First-principles data

DFT (PBEsol) run on orthorhombic Cd2Zn2SSe2Te [Amm2, no. 38] finished: volume = 26 Å³/atom